{"compound": "Ca2Ir2Ge2B", "space_group": "C2/m", "method": "r2SCAN", "position of the reflectivity dip [nm]": 510, "R_min at the reflectivity dip [%]": 36}
{"compound": "LiYOSe", "space_group": "P4/nmm", "method": "HSE06", "computed band-gap energy [eV]": 3.54}